formula & symmetry & functional & result \\
\hline
rhombohedral InGa$_5$AlP$_7$ & R3m & DFT-PBEsol & stiffness matrix element C13 41.12 GPa; stiffness matrix element C33 167.4 GPa; stiffness matrix element C44 41.74 GPa; ν$_H$ 0.256; hardness (Vickers, empirical estimate) 7.186 GPa; longitudinal wave speed c$_L$ in a polycrystal 6.010 km s⁻¹ \\
rhombohedral Sc$_2$SeP & R$\bar{3}$m & DFT-PBEsol & stiffness matrix element C13 63.14 GPa; stiffness matrix element C33 158.4 GPa; stiffness matrix element C44 79.32 GPa; ν$_H$ 0.229; longitudinal wave speed c$_L$ in a polycrystal 6.414 km s⁻¹; polycrystalline transverse sound velocity 3.805 km s⁻¹ \\